First-principles data

| Crystal | System | Method | Remark | Unrelaxed charge transition level (0 → -1, initial-state geometry) with respect to the valence band top of Si [eV] | Lattice relaxation energy following the vertical 0 → -1 transition [eV] | Unrelaxed charge transition level (-1 → 0, initial-state geometry) with respect to the valence band top of Si [eV] | Lattice relaxation energy following the vertical -1 → 0 transition [eV] | Configuration-coordinate difference ΔQ between the 0 and -1 charge states [amu^½ Å] |
|---|---|---|---|---|---|---|---|---|
| vacant Si site near the boundary between SiO2 and a Si(111) substrate | Δz = 1.9 Å into Si from interface 1, site with coordination 4 (all Si) | HSE06 | one site in one model; a metastable level; a nearby site is lower; a lower state of another sort isn't counted; this method missed its lab check; includes rebonding | 1.38 | 0.32 | 0.51 | 0.56 | 6.8 |